First-principles data

1. HfSnO4 (space group Cmmm), N substituting for O (next to 2 Hf and 1 Sn), under -0.8% of biaxial strain in the (010) plane ({110} on the underlying tetragonal axes), 25% N: DFT-PBE net spin moment of the cell 1 μB, largest spin moment on one atom 0.612 μB
2. B<sub>2</sub>NP (space group P-4m2), O<sub>P</sub> defect, substituted fraction x = 1/8: DFT-r2SCAN net spin moment of the cell 1 μB, largest spin moment on one atom 0.186 μB
3. zinc-blende gallium monophosphide (space group F-43m), neutral V<sub>Ga</sub> defect, supercell of 32 atoms: AM05 (remark: doubtful: the moment doesn't fit the electron count, so bands are partly filled on this k-mesh) net spin moment of the cell 1.889 μB, largest spin moment on one atom 0.149 μB
4. ordered Mg<sub>0.375</sub>Cd<sub>0.25</sub>Zn<sub>0.375</sub>Se (space group Cmm2), neutral V<sub>Mg</sub> defect (site 2 of 2), supercell of 32 atoms: PBE+D3 (remark: doubtful) net spin moment of the cell 0.111 μB, largest spin moment on one atom 0.016 μB
5. BO<sub>4</sub>V (space group I-4), F<sub>O</sub> defect, substituted fraction x = 1/16: DFT-PBEsol net spin moment of the cell 1 μB
6. AuBr (space group P42/ncm), Zn substituting for Au, 1 in 16: DFT (LDA) (remark: doubtful) net spin moment of the cell 0.001 μB, largest spin moment on one atom 0.000 μB
7. β-trisilicon tetranitride (space group P6<sub>3</sub>/m), C<sub>N</sub> defect (site 2 of 2), x_C = 12.5%: RPBE net spin moment of the cell 1 μB, largest spin moment on one atom 0.372 μB
8. Mg<sub>3</sub>SSe<sub>2</sub> (space group Imm2), In<sub>Mg</sub> defect (next to 1 S and 3 Se), substituted fraction x = 1/15: DFT-r2SCAN (remark: doubtful: the moment doesn't fit the electron count, so bands are partly filled on this k-mesh) net spin moment of the cell 0.751 μB, largest spin moment on one atom 0.207 μB
9. AlIn<sub>2</sub>O<sub>6</sub>Sc (space group P-6m2), neutral V<sub>Sc</sub> defect, supercell of 40 atoms: DFT-PBEsol net spin moment of the cell 2.996 μB, largest spin moment on one atom 0.464 μB
10. vacancy-ordered double perovskite rubidium hexachlorotellurate(IV), neutral Cl<sub>i</sub> defect, supercell of 36 atoms: DFT-PBEsol net spin moment of the cell 1 μB, largest spin moment on one atom 0.364 μB
11. Heusler Co<sub>2</sub>FeGe, neutral V<sub>Ge</sub> defect, supercell of 32 atoms: DFT-PBEsol net spin moment of the cell 42.99 μB, largest spin moment on one atom 2.821 μB
12. GaHSnSr (space group P3m1), Bi<sub>Sn</sub> defect, substituted fraction x = 1/9: DFT-PBEsol (remark: doubtful) net spin moment of the cell 0.002 μB, largest spin moment on one atom 0.000 μB
13. cubic spinel trigermanium tetranitride, C<sub>N</sub> defect, substituted fraction x = 1/16: TPSS (remark: doubtful) net spin moment of the cell 0.499 μB, largest spin moment on one atom 0.119 μB
14. CsLaS<sub>2</sub> (space group R-3m), Cd<sub>La</sub> defect, substituted fraction x = 1/7: DFT-PBEsol net spin moment of the cell 1 μB, largest spin moment on one atom 0.110 μB
15. N<sub>2</sub>O<sub>3</sub>Zr<sub>3</sub> (space group Cmc2<sub>1</sub>), C<sub>N</sub> defect (4-fold site), x_C = 12.5%: DFT-PBEsol net spin moment of the cell 1 μB, largest spin moment on one atom 0.444 μB
16. ZrGeO<sub>4</sub> (zirconium orthogermanate) (space group P4/nbm), Bi<sub>Ge</sub> defect, substituted fraction x = 1/4: r2SCAN+D3(BJ)-ATM net spin moment of the cell 1 μB, largest spin moment on one atom 0.137 μB
17. ordered Ge<sub>0.25</sub>Si<sub>0.75</sub>O<sub>2</sub> (space group P-4), Ga<sub>Si</sub> defect (site 1 of 2), substituted fraction x = 1/6: DFT-PBEsol net spin moment of the cell 1 μB, largest spin moment on one atom 0.366 μB
18. ordered Sn<sub>0.25</sub>Ge<sub>0.25</sub>Si<sub>0.5</sub>O<sub>2</sub> (space group Immm), Ta<sub>Sn</sub> defect, substituted fraction x = 1/4: DFT-PBEsol net spin moment of the cell 0.924 μB, largest spin moment on one atom 0.580 μB
19. ordered In<sub>1.5</sub>Al<sub>0.5</sub>O<sub>3</sub> (space group R3), Pb<sub>Al</sub> defect, substituted fraction x = 1/4: DFT-r2SCAN (remark: doubtful) net spin moment of the cell 0.481 μB, largest spin moment on one atom 0.096 μB
20. KPZn (space group P6<sub>3</sub>/mmc), neutral V<sub>Zn</sub> defect, -1% biaxial strain in the (0001) plane, 24-atom supercell: DFT-PBE (remark: doubtful) net spin moment of the cell 0.175 μB, largest spin moment on one atom 0.019 μB
21. Mg4ZnO5 (space group R-3m), H substituting for O (site 3 of 3), 1 in 20: DFT (LDA) (remark: doubtful) net spin moment of the cell 0.000 μB, largest spin moment on one atom 0.000 μB
22. TiSiO4 (space group P2/c), N substituting for O (next to 2 Si and 1 Ti), 12.5% N: SCAN net spin moment of the cell 1 μB, largest spin moment on one atom 0.590 μB
23. ordered Hf<sub>0.5</sub>Zr<sub>0.5</sub>O<sub>2</sub> (space group P-4m2), Bi<sub>Zr</sub> defect, substituted fraction x = 1/4: DFT-PBE net spin moment of the cell 1 μB, largest spin moment on one atom 0.164 μB
24. CaCdGeP<sub>2</sub> (space group P6<sub>3</sub>mc), Au<sub>Cd</sub> defect, substituted fraction x = 1/6: DFT-r2SCAN (remark: doubtful: the moment doesn't fit the electron count, so bands are partly filled on this k-mesh) net spin moment of the cell 0.556 μB, largest spin moment on one atom 0.043 μB
25. GaSe<sub>3</sub>Y (space group P3m1), neutral V<sub>Y</sub> defect, supercell of 35 atoms: PBE+D3(BJ) (remark: doubtful: the moment doesn't fit the electron count, so bands are partly filled on this k-mesh) net spin moment of the cell 2 μB, largest spin moment on one atom 0.221 μB
26. matlockite-type BaBrF (space group P4/nmm), neutral V<sub>F</sub> defect, supercell of 24 atoms: HSE06@PBE (remark: doubtful) net spin moment of the cell 1 μB
27. ordered In<sub>0.5</sub>Ga<sub>0.375</sub>Al<sub>0.125</sub>N (space group P3m1), Zn<sub>In</sub> defect (site 2 of 4), substituted fraction x = 1/12: DFT-PBEsol (remark: doubtful) net spin moment of the cell 0.046 μB, largest spin moment on one atom 0.007 μB
28. As<sub>3</sub>Ga<sub>5</sub>N<sub>2</sub> (space group Cm), neutral V<sub>As</sub> defect (site 1 of 2), supercell of 30 atoms: DFT-PBEsol (remark: doubtful) net spin moment of the cell 0.104 μB, largest spin moment on one atom 0.014 μB
29. MgO<sub>4</sub>SiZn (space group Imma), neutral V<sub>Zn</sub> defect, supercell of 28 atoms: DFT-PBEsol net spin moment of the cell 1.923 μB, largest spin moment on one atom 0.195 μB
30. perovskite rubidium trifluoromanganate, Fe<sub>Mn</sub> defect, substituted fraction x = 1/8: LDA+U net spin moment of the cell 1 μB, largest spin moment on one atom 4.659 μB
31. CdMgS2 (space group P3m1), Mn substituting for Cd, 1 in 9: AM05 net spin moment of the cell 5 μB, largest spin moment on one atom 4.506 μB
32. Mn<sub>2</sub>MoO<sub>7</sub>Sn (space group Cm), neutral V<sub>O</sub> defect (site 1 of 5), supercell of 33 atoms: rSCAN net spin moment of the cell 28 μB, largest spin moment on one atom 4.239 μB